HSE06 predicts that a neutral tantalum vacancy (site 2 of 2) in trigonal Ta3Sr2NaO9 (space group P-3m1, No. 164) (30-atom supercell, referenced to the pure elements) (remark: doubtful: it includes the strain energy of another functional's geometry) has a formation energy of 5.31 eV. PBEsol gives the (101) face of tetragonal Au4PtY5 (space group P4/mmm, No. 123) (6.9-Å-thick slab) a work function Φ of 3.49 eV.